With DFT-LDA, we obtain for PbSn₄S₅ [I4, #79] a direction-averaged hole mass m_h (harmonic mean) of 0.215 m₀. With HISS, we obtain for the (11-20) surface of CdAlSbS [R3m] (8.5 Å film) (remark: doubtful: it includes the strain energy of another functional's geometry) an E_surf of 0.49 J/m2. With GGA-PBEsol, we obtain for the (100) ScRuNiSi₂ surface [I4̄m2, #119] (film 5.8 angstroms in thickness) a mean density of states in a window of roughly ±0.2 eV centred on E_F of 0.607 states/eV per atom. With HSE, we obtain for UBi₂O₆ [P3̄m1, #164] a calculated minimum direct energy gap of 3.256 eV. Calculations on an Asᵢ[0] center in InGa₅P₅As [Cm, #8] (36 atoms per supercell) with r²SCAN yield a maximum displacement of a host atom from its unrelaxed position of 0.639 Å. Calculations on a Sc_Mo center (5-fold site) in TlMo₂O₂Cl₇ [P1̄, #2] (1-in-8 replacement) with DD-RSH-CAM (remark: doubtful: the result may have an error that comes from the set-up or the analysis) yield a largest single-site spin moment (m_max) of 0.802 μ_B. Calculations on CsClF₂ [C2/m, #12] with r²SCAN yield a lattice parameter a of 8.562 Å, a b-axis length of 4.925 Å and a c of 5.578 Å. With DFT-LDA, we obtain for a V_Y[0] center (next to 7 Ga and 1 Zn) in Y₃ZnGa₂ [P3̄m1, #164] (36 atoms per supercell) a mean density of states in a window of roughly ±0.4 eV centred on E_F of 0.650 states/eV per atom. With GGA-PBEsol, we obtain for a Tiᵢ[0] center in Ti₂ZnO [P2₁/m, #11] (32-atom cell, chemical potentials of the pure elements) a defect formation energy of 1.91 eV. With WC, we obtain for CsSr₂SbO₅ [Immm, #71] an average volume per atom of 16.5 Å³ per atom. Calculations on TiNbWCo₉ [Amm2, #38] with MS1 yield a mean density of states in a window of roughly ±0.4 eV centred on E_F of 0.614 states/eV per atom. Calculations on a Ga_Zn center in Ti₅PtZn₂ [C2/m, #12] (1-in-8 replacement) with PET-OMAD-S (machine-learned potential) yield a substitution energy E_sub of -0.65 eV. Calculations on the (112̄0) CdZn₃Se₂Te₂ surface [P3m1, #156] (film 4.2 angstroms in thickness) with r²SCAN yield an EA of 3.05 eV. Calculations on the (001) YZr₅In₆ surface [Immm, #71] (film 6.7 angstroms in thickness) with r2SCAN+D3(BJ)-ATM yield a mean density of states in a window of roughly ±0.2 eV centred on E_F of 1.191 states/eV per atom. With HSE, we obtain for Bi substituting for Te (site 2 of 4) in Cd4ZnSTe4 [Cm] (1 in 12) a substitution energy E_sub of 2.33 eV. Calculations on the (010) Nb₃AsP₂ surface [Fdd2, #43] (film 7.1 angstroms in thickness) with HSE (remark: doubtful: the gap is so narrow that the bands may be crossed or inverted) yield a calculated band gap E_g of 0.03 eV.